First-principles data

1. WMoS2Se2 [P3m1], on the lattice of WCrS2Se2: rev-vdW-DF2 mean NN distance 2.446 Å, average distance from the Mo site to its 6 nearest neighbors 2.463 Å
2. CuZnGe$_{2}$O$_{6}$ [R3, #146]: GGA-PBE E$_{f}$ -1.3 eV atom⁻¹